DFT results

ordered CaGa1.5Al0.5 (space group Cm) by PBEsol => atomic volume 21 Å3/atom
Ga5Hf3 (space group Pmmm) by BLYP => electronic DOS in a window of about ±0.2 eV centered on the Fermi energy 0.520 states/eV per atom
ordered Ba0.5Ca0.5Mo2O4 (space group Amm2), +3.6% [001] uniaxial strain by r2SCAN (remark: without LO-TO splitting) => highest-frequency Γ mode without LO–TO splitting 606 cm^-1
monoclinic Y2O3 (space group C2/m), +3.38% shear strain between [100] and [010] by r2SCAN => E_strained − E_unstrained 4.881 meV atom⁻¹, shear stress 3.363 GPa
AuBaZn2 (space group R-3m), at the lattice parameters of BaPdZn2 by HSE06 => electronic DOS in a window of about ±0.2 eV centered on the Fermi energy 0.513 states/eV per atom, mean Fermi velocity ⟨vF⟩ 6.169 10⁵ m/s
MgNa2SiTe4 (space group I-4) by PBEsol => atomic volume 33 Å3/atom
Hf2Ti2CN3 (space group P3m1) by PBEsol => electronic DOS in a window of about ±0.2 eV centered on the Fermi energy 0.320 states/eV per atom, G_Hill 151.7 GPa, Young's modulus E in the Hill approximation 382.8 GPa, elastic stiffness c11 519.4 GPa, elastic stiffness c12 160.3 GPa, elastic stiffness c13 116.1 GPa
LaNaSe4Sr2 (space group P2/m), -1% (001) biaxial strain by r2SCAN => static εr 13
Ba2Cu2CoO2Se2 (space group I4/mmm) by PET-OMat-S (machine-learned potential) (remark: doubtful: it relaxed to a cell whose proportions differ from the given one's by over 8%; without LO-TO splitting) => highest-frequency Γ mode without LO–TO splitting 387 cm^-1
ordered CdS0.25Se0.5Te0.25 (space group Pmm2) by HISS => computed minimum direct band gap 1.717 eV, directionally averaged hole effective mass (harmonic mean) 0.323 m₀
La2NiPdMn2Ge4 (space group C222) by r2SCAN => formation enthalpy -0.7 eV atom⁻¹
Pt2VW (space group Cmmm) by SevenNet-0 (machine-learned potential) => atomic volume 15 Å3/atom
Al2As2GaSb (space group Imm2) by PET-OMAD-S (machine-learned potential) => atomic volume 25 Å3/atom
ordered In0.25Ga0.75As (space group I-42m) by CHGNet 0.3.0 (machine-learned potential) (remark: without LO-TO splitting) => highest-frequency Γ mode without LO–TO splitting 150 cm^-1
ILiNi2O6 (space group R3) by SevenNet-0 (machine-learned potential) (remark: without LO-TO splitting) => highest-frequency Γ mode without LO–TO splitting 625 cm^-1
H6IrNaZn (space group F-43m) by SCAN => formation enthalpy -0.2 eV atom⁻¹
Al2NP (space group Pmc21) by WC => atomic volume 15 Å3/atom
BrCaO6Tl (space group P312), at the lattice parameters of CaTlO6I by r2SCAN+D3(BJ)-ATM (remark: doubtful) => static εr 16
IrZr5 (space group Cmmm) by PET-OMat-S (machine-learned potential) => G_Hill 21.77 GPa, Young's modulus E in the Hill approximation 61.21 GPa, isotropic Poisson ratio (VRH) 0.406, longitudinal wave velocity of the polycrystalline aggregate 3.974 km s⁻¹, transverse sound velocity vt of the polycrystalline aggregate 1.582 km s⁻¹, Debye temperature from elastic constants 194.6 K
LaTe2 (space group C2/m), -0.75% [100] uniaxial strain by HSE06 => computed minimum direct band gap 1.448 eV
Hg4Mg3Se2Te5 (space group R3m) by LDA (remark: doubtful: it includes the strain energy of another functional's geometry) => formation enthalpy -0.5 eV atom⁻¹
kesterite CuLi2PS4 by PBEsol => computed minimum direct band gap 2.059 eV
Ag2SiTe4Zn (space group I-42m) by r2SCAN => density 5.678 g/cc, average nearest-neighbor distance 2.622 Å, cell parameter a 6.085 Å, c 12.95 Å, mean separation ⟨d⟩ between silver and its 4 closest neighbors 2.766 Å
CaO6TaV (space group Cm) by PBEsol (remark: doubtful: the cell and its end members may not have kept one structure) => E_mix (ref. CaV2O6 and CaTa2O6, both C2/m) 16.77 meV atom⁻¹